DFT results

Within SevenNet-0 (machine-learned potential), Sc3CoAu2 (P4/mmm) is found to have a softest optical mode frequency at q = 0 (negative if unstable) of 40.87 cm^-1.